Calculated properties

1. underdense amorphous InGaZnO₄ of density 5.24 g/cm³, O atom (bonded to 1 In, 1 Ga and 1 Zn; 3.73 Å from the defect) at an O vacancy holding one H (charge +1; as H on metal; the missing O was bonded to 2 Ga and 1 Zn; nearest metals Ga at 1.9 Å, Zn at 2.7 Å, Ga at 3.1 Å, Zn at 3.2 Å and Ga at 3.3 Å): HSE06 on r2SCAN geometries (remark: such values missed their lab check; a learned potential made the glass) ¹⁷O QCC (C_Q) 5.42 MHz